Computed values

With DFT-PBE, we obtain for Bi4Pt4Hf2SrBa (space group R3m, No. 160) (remark: doubtful: it includes the strain energy of another functional's geometry) an energy of mixing from SrHfPt2Bi2 and BaHfPt2Bi2 in the R3m structure of 0.087 meV/atom.